Relaxed structures from a DFT study of these cases:
- cleavage on the (01-12) plane of IrAl3 (P63/mmc); Na3As-type structure
- the (01-12) surface of IrAl3 (P63/mmc); Na3As-type structure, cut between atomic planes 0.89 Å apart, with Ir and Al outermost on both sides

They can include metastable forms, forms that only their symmetry keeps from distorting, and reference structures, such as a clean host or a free molecule. Many lattices were held, and may come from another functional. Learned potentials proposed many of the starting structures, and made any amorphous part.

A slab (36 Al and 12 Ir atoms), relaxed in r2SCAN with the first 12 atoms held:
48
Lattice="4.2673 0 0 0 10.7002 0 0 0 28.5" pbc="T T F"
Ir 0 0.792 12.485
Al 2.134 9.69 12.467
Ir 0 5.291 13.376
Al 2.134 7.094 13.395
Al 0 2.638 14.248
Al 2.134 0.893 14.285
Al 2.134 4.44 14.267
Al 0 9.791 14.267
Al 0 7.137 15.139
Ir 2.134 8.94 15.158
Ir 2.134 2.739 16.048
Al 0 4.542 16.067
Al 2.134 6.686 6.232
Al 0 8.428 6.452
Al 2.134 4.052 6.972
Ir 0 5.871 7.264
Al 2.134 1.337 7.808
Ir 0 10.3 8.152
Al 2.134 9.398 8.736
Al 0 4.051 8.803
Al 2.134 5.903 8.923
Al 0 7.665 8.98
Al 0 1.539 9.681
Ir 2.134 3.341 9.88
Ir 2.134 7.82 10.737
Al 0 9.682 10.651
Al 2.134 1.601 11.551
Al 0 3.434 11.562
Al 2.134 5.186 11.57
Al 0 7.001 11.612
Al 2.134 7.23 16.922
Al 2.134 0.097 16.972
Al 0 1.93 16.982
Al 0 9.045 16.963
Ir 0 6.411 17.797
Al 2.134 4.549 17.883
Ir 0 0.19 18.653
Al 2.134 1.992 18.852
Al 2.134 6.566 19.553
Al 0 8.328 19.61
Al 2.134 10.18 19.731
Al 0 4.833 19.798
Ir 2.134 3.931 20.381
Al 0 2.194 20.726
Ir 2.134 8.36 21.269
Al 0 10.179 21.562
Al 2.134 5.803 22.081
Al 0 7.545 22.302

A slab (36 Al and 12 Ir atoms), relaxed in r2SCAN with the first 10 atoms held:
48
Lattice="4.2673 0 0 0 10.7002 0 0 0 29.4" pbc="T T F"
Ir 0 5.291 13.395
Al 2.134 7.094 13.413
Al 2.134 0.893 14.304
Al 0 2.638 14.267
Al 2.134 4.44 14.285
Al 0 9.791 14.285
Al 0 7.137 15.158
Ir 2.134 8.94 15.176
Ir 2.134 2.739 16.067
Al 0 4.542 16.086
Al 2.134 5.823 6.117
Al 0 8.343 6.362
Al 2.134 9.969 6.441
Ir 0 6.035 7.211
Ir 0 10.352 8.132
Al 2.134 1.34 8.168
Al 0 3.989 8.525
Al 2.134 5.809 8.801
Al 0 7.669 8.983
Al 2.134 9.453 9.008
Al 0 1.552 9.785
Ir 2.134 3.277 9.848
Al 0 9.646 10.733
Ir 2.134 7.816 10.802
Al 0 3.499 11.521
Al 2.134 5.2 11.525
Al 2.134 1.629 11.619
Al 0 6.971 11.628
Ir 0 0.782 12.52
Al 2.134 9.686 12.493
Al 2.134 0.085 16.932
Al 0 1.937 16.943
Al 0 9.007 17.05
Al 2.134 7.292 17.051
Ir 0 6.408 17.734
Al 2.134 4.757 18.015
Ir 0 0.247 18.652
Al 2.134 2.019 18.681
Al 2.134 10.048 19.586
Al 0 8.06 19.727
Al 0 5.012 19.851
Al 0 2.319 20.41
Ir 2.134 3.785 20.405
Al 2.134 6.159 21.306
Al 0 10.376 21.35
Ir 2.134 8.582 21.477
Al 2.134 1.681 21.823
Al 0 7.917 22.472

A slab (36 Al and 12 Ir atoms), relaxed in r2SCAN with the first 12 atoms held:
48
Lattice="4.2673 0 0 0 10.7002 0 0 0 28.5" pbc="T T F"
Ir 0 0.792 12.485
Al 2.134 9.69 12.467
Ir 0 5.291 13.376
Al 2.134 7.094 13.395
Al 0 2.638 14.248
Al 2.134 0.893 14.285
Al 2.134 4.44 14.267
Al 0 9.791 14.267
Al 0 7.137 15.139
Ir 2.134 8.94 15.158
Ir 2.134 2.739 16.048
Al 0 4.542 16.067
Al 2.134 6.683 6.235
Al 0 8.42 6.449
Al 2.134 4.056 6.987
Ir 0 5.863 7.269
Al 2.134 1.332 7.816
Ir 0 10.293 8.151
Al 0 4.049 8.808
Al 2.134 9.4 8.75
Al 2.134 5.904 8.927
Al 0 7.663 8.978
Al 0 1.529 9.689
Ir 2.134 3.333 9.875
Ir 2.134 7.82 10.736
Al 0 9.672 10.655
Al 2.134 1.602 11.554
Al 0 3.43 11.566
Al 2.134 5.179 11.572
Al 0 6.997 11.612
Al 2.134 0.084 16.912
Al 0 1.935 16.923
Al 2.134 7.29 17.031
Al 0 9.004 17.038
Ir 0 6.406 17.713
Al 2.134 4.75 17.989
Ir 0 0.248 18.635
Al 2.134 2.018 18.663
Al 2.134 10.038 19.566
Al 0 8.048 19.712
Al 0 5.008 19.831
Al 0 2.32 20.384
Ir 2.134 3.785 20.385
Al 2.134 6.151 21.283
Al 0 10.383 21.326
Ir 2.134 8.569 21.457
Al 2.134 1.7 21.814
Al 0 7.925 22.462

A slab (36 Al and 12 Ir atoms), relaxed in r2SCAN with the first 12 atoms held:
48
Lattice="4.2673 0 0 0 10.7002 0 0 0 27.6" pbc="T T F"
Al 2.133 0.894 12.504
Al 0 2.638 12.467
Al 2.133 4.441 12.485
Al 0 9.791 12.485
Al 0 7.137 13.357
Ir 2.133 8.94 13.376
Ir 2.133 2.739 14.267
Al 0 4.542 14.285
Al 2.133 0.085 15.139
Al 0 1.888 15.157
Al 2.133 7.238 15.157
Al 0 9.041 15.176
Al 2.133 1.098 6.409
Ir 0 10.293 6.552
Al 0 7.582 6.931
Al 2.133 9.195 6.903
Al 0 4.278 7.126
Al 2.133 5.931 7.201
Al 0 1.626 7.902
Ir 2.133 3.331 8.011
Al 0 9.61 8.896
Ir 2.133 7.806 9.037
Al 2.133 1.606 9.753
Al 0 3.406 9.829
Al 2.133 5.151 9.801
Al 0 6.937 9.771
Ir 0 0.801 10.726
Al 2.133 9.701 10.663
Ir 0 5.273 11.604
Al 2.133 7.091 11.601
Al 2.133 4.588 16.042
Ir 0 6.406 16.039
Ir 0 0.178 16.917
Al 2.133 1.978 16.98
Al 2.133 6.528 17.841
Al 0 8.272 17.813
Al 0 4.742 17.872
Al 2.133 10.073 17.889
Ir 2.133 3.873 18.605
Al 0 2.069 18.746
Ir 2.133 8.348 19.631
Al 0 10.052 19.741
Al 2.133 5.748 20.442
Al 0 7.401 20.516
Al 2.133 2.484 20.739
Al 0 4.097 20.712
Ir 0 1.386 21.09
Al 2.133 10.581 21.234
